Calculations on an adlayer of dmbd on Al/Ru-terminated RuAl(110) (1.77 nm² cell, dmbd: 2,3-dimethylbutadiene) with rev-vdW-DF2 (remark: not checked against measurements) yield an integral adsorption energy per adsorbate at 0.6 nm⁻² (negative if bound) of -2.28 eV, an integral adsorption energy per adsorbate at 1.1 nm⁻² (negative if bound) of -2.28 eV, an integral adsorption energy per adsorbate at 1.7 nm⁻² (negative if bound) of -2.21 eV, an integral adsorption energy per adsorbate at 2.3 nm⁻² (negative if bound) of -2.17 eV and an integral adsorption energy per adsorbate at 3.9 nm⁻² (negative if bound) of -0.94 eV.